Compound & Space group & Theory & Result \\
\hline
HgNpCl5 & P-1 & r2SCAN+rVV10 & mean atoms-in-molecules (AIM) charge on Hg 0.58 e; mean atoms-in-molecules (AIM) charge on Np 2.32 e; mean atoms-in-molecules (AIM) charge on Cl -0.58 e \\
intermetallic Y$_{2}$AgZn$_{5}$ & Cmcm, No. 63 & DFT-r2SCAN & Y-4d N(E$_{F}$) per eV per Y atom 1.03; Ag-4d N(E$_{F}$) per eV per Ag atom 0.053; Zn-3d N(E$_{F}$) per eV per Zn atom 0.009 \\